formula; space group; system; functional; surface energy γ [J/m²]
orthorhombic Ga₂Co₃Ge₂; No. 71; (100) surface, film thickness 5.8 Å; GGA-PBEsol; 1.43
monoclinic SrAsH; No. 11; (110) surface, film thickness 15.8 Å; PET-OMat-S (machine-learned potential); 0.28